Simulation summary

Crystal; Space group; System; Method; Remark; ²⁹Si isotropic hyperfine coupling constant [MHz]; A_dip(²⁹Si) (A∥ = A_iso + 2A_dip) [MHz]
diamond cubic Si; Fd-3m; Se on Si's site, charge +1, spin 1/2, about Td symmetry, nucleus: Si with 4 Si at 2.36 Å, 4.5 Å from the atom with the most spin, mean of 6 alike; DD-PBE0 on HSE06 geometries; the isotropic part lacks core polarization; -4.80; 0.07